Computed values

Crystal & System & Theory & Remark & Result \\
\hline
amorphous Ta$_2$N with one added Si atom & atom relaxed after insertion at the largest voids, unweighted mean over sites & PBEsol on r2SCAN geometries & the same calculation in r2SCAN missed its lab check; a learned potential made the glass; the glass settled further at some sites; single hops understate the barrier to diffusion & lowest single-hop migration barrier 2.18 eV; E$_{sol}$ at the saddle point of the easiest hop, referenced to bulk Si 1.46 eV \\
an extra Mo atom in amorphous Ru46W28N26 & relaxed from the largest voids, mean over sites & RPBE on r2SCAN geometries & the same calculation in r2SCAN missed its lab check; a learned potential made the glass; other atoms move most in some hops; some hops don't start from their lowest state; single hops understate the barrier to diffusion & lowest single-hop migration barrier 1.09 eV; E$_{sol}$ at the saddle point of the easiest hop, referenced to bulk Mo 1.51 eV \\
amorphous W$_4$N with one added Na atom & atom relaxed after insertion at the largest voids, unweighted mean over sites & PBEsol on r2SCAN geometries & the same calculation in r2SCAN missed its lab check; a learned potential made the glass; the glass settled further at some sites; single hops understate the barrier to diffusion & lowest single-hop migration barrier 2.46 eV; E$_{sol}$ at the saddle point of the easiest hop, referenced to bulk Na 5.15 eV \\
amorphous Ta$_4$N$_5$ with one added Re atom & atom relaxed after insertion at the largest voids, unweighted mean over sites & RPBE on r2SCAN geometries & the same calculation in r2SCAN missed its lab check; a learned potential made the glass; the glass settled further at some sites; other atoms move most in some hops; single hops understate the barrier to diffusion & lowest single-hop migration barrier 1.37 eV; E$_{sol}$ at the saddle point of the easiest hop, referenced to bulk Re 3.15 eV \\
amorphous Ti$_{37}$Al$_{27}$C$_{36}$ with one added V atom & atom relaxed after insertion at the largest voids, unweighted mean over sites & PBEsol on r2SCAN geometries & the same calculation in r2SCAN missed its lab check; a learned potential made the glass; the glass settled further at some sites; single hops understate the barrier to diffusion & lowest single-hop migration barrier 1.00 eV; E$_{sol}$ at the saddle point of the easiest hop, referenced to bulk V 1.18 eV \\
amorphous W$_{39}$Si$_{23}$N$_{38}$ with one added Ru atom & atom relaxed after insertion at the largest voids, unweighted mean over sites & PBEsol on r2SCAN geometries & the same calculation in r2SCAN missed its lab check; a learned potential made the glass; the electronic state varies in some hops; the glass settled further at some sites; single hops understate the barrier to diffusion & lowest single-hop migration barrier 1.90 eV; E$_{sol}$ at the saddle point of the easiest hop, referenced to bulk Ru 1.98 eV \\
amorphous Cu$_{50}$Ta$_{50}$ with one added Ru atom & atom relaxed after insertion at the largest voids, unweighted mean over sites & RPBE on r2SCAN geometries & the same calculation in r2SCAN missed its lab check; a learned potential made the glass; other atoms move most in some hops; single hops understate the barrier to diffusion & lowest single-hop migration barrier 0.87 eV \\
amorphous Ta$_2$N with one added Y atom & atom relaxed after insertion at the largest voids, unweighted mean over sites & PBEsol on r2SCAN geometries & the same calculation in r2SCAN missed its lab check; a learned potential made the glass; other atoms move most in some hops; some hops don't start from their lowest state; the glass settled further at some sites; single hops understate the barrier to diffusion & lowest single-hop migration barrier 2.59 eV; E$_{sol}$ at the saddle point of the easiest hop, referenced to bulk Y 2.59 eV \\
amorphous WN with one added Pd atom & atom relaxed after insertion at the largest voids, unweighted mean over sites & r²SCAN & this method missed its lab check; a learned potential made the glass; the glass settled further at some sites; other atoms move most in some hops; single hops understate the barrier to diffusion & lowest single-hop migration barrier 1.45 eV; E$_{sol}$ at the saddle point of the easiest hop, referenced to bulk Pd 2.33 eV \\
amorphous W$_{36}$Si$_{14}$N$_{50}$ with one added Al atom & atom relaxed after insertion at the largest voids, unweighted mean over sites & r²SCAN & this method missed its lab check; a learned potential made the glass; the glass settled further at some sites; single hops understate the barrier to diffusion & lowest single-hop migration barrier 1.34 eV; E$_{sol}$ at the saddle point of the easiest hop, referenced to bulk Al 0.08 eV \\
amorphous Ru$_{80}$P$_{20}$ with one added Rh atom & atom relaxed after insertion at the largest voids, unweighted mean over sites & r²SCAN & this method missed its lab check; a learned potential made the glass; some hops don't start from their lowest state; other atoms move most in some hops; some hops end in hardly any well; single hops understate the barrier to diffusion & lowest single-hop migration barrier 1.07 eV \\
amorphous TaC with one added Ag atom & atom relaxed after insertion at the largest voids, unweighted mean over sites & PBEsol on r2SCAN geometries & the same calculation in r2SCAN missed its lab check; a learned potential made the glass; other atoms move most in some hops; the glass settled further at some sites; some hops don't start from their lowest state; single hops understate the barrier to diffusion & lowest single-hop migration barrier 1.72 eV; E$_{sol}$ at the saddle point of the easiest hop, referenced to bulk Ag 2.30 eV \\
amorphous Ru$_{72}$B$_{28}$ with one added Cu atom & atom relaxed after insertion at the largest voids, unweighted mean over sites & r²SCAN & this method missed its lab check; a learned potential made the glass; single hops understate the barrier to diffusion & lowest single-hop migration barrier 1.69 eV \\
an extra V atom in amorphous Ta36Si14N50 & relaxed from the largest voids, mean over sites & RPBE on r2SCAN geometries & the same calculation in r2SCAN missed its lab check; a learned potential made the glass; the glass settled further at some sites; other atoms move most in some hops; single hops understate the barrier to diffusion & lowest single-hop migration barrier 1.11 eV; E$_{sol}$ at the saddle point of the easiest hop, referenced to bulk V 0.80 eV \\
an extra Mo atom in amorphous W36Si14N50 & relaxed from the largest voids, mean over sites & RPBE on r2SCAN geometries & the same calculation in r2SCAN missed its lab check; a learned potential made the glass; the electronic state varies in some hops; the glass settled further at some sites; single hops understate the barrier to diffusion & lowest single-hop migration barrier 1.25 eV; E$_{sol}$ at the saddle point of the easiest hop, referenced to bulk Mo 1.94 eV \\
amorphous Ta$_4$N with one added Mo atom & atom relaxed after insertion at the largest voids, unweighted mean over sites & PBEsol on r2SCAN geometries & the same calculation in r2SCAN missed its lab check; a learned potential made the glass; other atoms move most in some hops; single hops understate the barrier to diffusion & lowest single-hop migration barrier 1.96 eV; E$_{sol}$ at the saddle point of the easiest hop, referenced to bulk Mo 2.31 eV \\
an extra Bi atom in amorphous Ta36Si14N50 & relaxed from the largest voids, mean over sites & r²SCAN & this method missed its lab check; a learned potential made the glass; some hops end in hardly any well; the glass settled further at some sites; other atoms move most in some hops; single hops understate the barrier to diffusion & lowest single-hop migration barrier 2.30 eV; E$_{sol}$ at the saddle point of the easiest hop, referenced to bulk Bi 4.73 eV \\
amorphous Ti$_{47}$N$_{33}$O$_{20}$ with one added W atom & atom relaxed after insertion at the largest voids, unweighted mean over sites & r²SCAN & this method missed its lab check; a learned potential made the glass; single hops understate the barrier to diffusion & lowest single-hop migration barrier 1.59 eV; E$_{sol}$ at the saddle point of the easiest hop, referenced to bulk W 4.12 eV \\
an extra La atom in amorphous Ta36Si14N50 & relaxed from the largest voids, mean over sites & RPBE on r2SCAN geometries & the same calculation in r2SCAN missed its lab check; a learned potential made the glass; other atoms move most in some hops; the glass settled further at some sites; single hops understate the barrier to diffusion & lowest single-hop migration barrier 3.06 eV; E$_{sol}$ at the saddle point of the easiest hop, referenced to bulk La 1.85 eV \\
amorphous Ni$_{60}$Nb$_{40}$ with one added Ru atom & atom relaxed after insertion at the largest voids, unweighted mean over sites & RPBE on r2SCAN geometries & the same calculation in r2SCAN missed its lab check; a learned potential made the glass; single hops understate the barrier to diffusion & lowest single-hop migration barrier 1.29 eV \\
an extra Ir atom in amorphous W4N & relaxed from the largest voids, mean over sites & r²SCAN & this method missed its lab check; a learned potential made the glass; single hops understate the barrier to diffusion & lowest single-hop migration barrier 1.97 eV; E$_{sol}$ at the saddle point of the easiest hop, referenced to bulk Ir 2.03 eV \\
an extra Ir atom in amorphous Ta4N5 & relaxed from the largest voids, mean over sites & r²SCAN & this method missed its lab check; a learned potential made the glass; the glass settled further at some sites; single hops understate the barrier to diffusion & lowest single-hop migration barrier 1.42 eV; E$_{sol}$ at the saddle point of the easiest hop, referenced to bulk Ir 2.27 eV \\
amorphous W$_{64}$B$_{20}$N$_{16}$ with one added Rh atom & atom relaxed after insertion at the largest voids, unweighted mean over sites & RPBE on r2SCAN geometries & the same calculation in r2SCAN missed its lab check; a learned potential made the glass; single hops understate the barrier to diffusion & lowest single-hop migration barrier 1.72 eV; E$_{sol}$ at the saddle point of the easiest hop, referenced to bulk Rh 1.94 eV \\
an extra Na atom in amorphous Ru37Ta37N26 & relaxed from the largest voids, mean over sites & RPBE on r2SCAN geometries & the same calculation in r2SCAN missed its lab check; a learned potential made the glass; single hops understate the barrier to diffusion & lowest single-hop migration barrier 2.01 eV; E$_{sol}$ at the saddle point of the easiest hop, referenced to bulk Na 3.60 eV \\